Task: estimate the r²SCAN+rVV10 result for a freestanding (001)-oriented monoclinic ZrO2 (P21/c) thin film with a thickness of 6 cation layers (2×1 cell, bare, doped with 1 Sr for Zr and 1 O vacancy per 54 Å² cell, dopants in the outermost cation layer) (remark: not checked against measurements).
Answer: solution energy relative to rock-salt SrO and monoclinic ZrO2 -1.091 eV per Sr and change in vacuum-level discontinuity on dopant incorporation (surface near the dopants minus remote surface) -1.78 eV